Simulation summary

PET-OMat-S (machine-learned potential) run on MgPbF6 (11-20) surface in R-3, d_slab = 10.6 Å finished: surface energy = 0.64 J m-2